Simulation summary

With MN15-L, we obtain for trigonal LiNaS4Sc2 (P3m1) a me* of 0.91 m_0.

With r2SCAN, we obtain for cubic Be3MgSe4 (P-43m) (+1.5% biaxial strain in the (001) plane) a me* of 0.42 m_0.

With LDA, we obtain for triclinic BSSe (P-1) a me* of 2.02 m_0.

Calculations on triclinic C10H4O2Se4 (P-1) (on the lattice of C10H4O2S4) with r2SCAN+rVV10 yield a me* of 1.74 m_0.

With r2SCAN, we obtain for orthorhombic ordered In0.2Ga0.8Sb (Imm2) (remark: doubtful: the gap is so narrow that the bands may be inverted) a me* of 0.02 m_0.

With r2SCAN+rVV10, we obtain for monoclinic C10H6Ga2F4N4 (C2/m) (+3% uniaxial strain along [001]) (remark: doubtful) a me* of 3.69 m_0.

Calculations on monoclinic BaO3Sb (C2/m) (+2.25% uniaxial strain along [001]) with r2SCAN yield a me* of 0.26 m_0.

With HSE06, we obtain for tetragonal GeLi2RaSe4 (I-42m) a me* of 0.40 m_0.

Calculations on ScInAlN3 (P3m1) (-1.2% uniaxial strain along [0001]) with PBEsol yield a me* of 0.26 m_0.

With AM05, we obtain for orthorhombic Ge2O8SiTi (Cmmm) a me* of 1.25 m_0.

With LDA, we obtain for trigonal S2Se4W3 (P3m1) (+1.5% uniaxial strain along [11-20]) a me* of 0.40 m_0.

Calculations on tetragonal Al4AsGaP4 (I-4) with HSE06 (remark: doubtful) yield a me* of 0.32 m_0.

Calculations on tetragonal Ba3Hf2S7 (I4/mmm) (+1.2% shear strain between [110] and [001]) with MS1 yield a me* of 0.27 m_0.

Calculations on phenacite-type trigermanium tetranitride (+3% biaxial strain in the (11-20) plane) with HSE06 yield a me* of 0.25 m_0.

With r2SCAN+D3(BJ), we obtain for rhombohedral yttrium oxide iodide (YOI) (R-3m) (+1.2% biaxial strain in the (0001) plane) a me* of 1.24 m_0.

With rVV10, we obtain for r-BN (R3m) (at 6 GPa) a me* of 0.47 m_0.

Calculations on rhombohedral Bi2S2Se (R-3m) with r2SCAN+D3(BJ) yield a me* of 0.20 m_0.

Calculations on Se2S (P21) (-1.2% biaxial strain in the (001) plane) with GLLB-SC (remark: doubtful) yield a me* of 0.68 m_0.

Calculations on triclinic C7H6N4Se (P-1) with rVV10 (remark: doubtful) yield a me* of 4.52 m_0.

With r2SCAN+D3(BJ)-ATM, we obtain for orthorhombic CCl2F3I (Cmce) (-1.2% uniaxial strain along [001]) (remark: doubtful) a me* of 3.69 m_0.

With rVV10, we obtain for monoclinic C2F2O4Xe (C2/m) a me* of 2.28 m_0.

With PBEsol, we obtain for rhombohedral Pb4SSe2Te (R3m) (remark: doubtful: the gap is so narrow that the bands may be inverted) a me* of 0.11 m_0.

With HSE06, we obtain for tetragonal CuN2P (I-42d) (+1.6% biaxial strain in the (100) plane, other dimensions held) a me* of 0.38 m_0.

With PBEsol, we obtain for monoclinic Al6As6GaIn3Sb4 (C2) (+2% uniaxial strain along [100]) a me* of 0.05 m_0.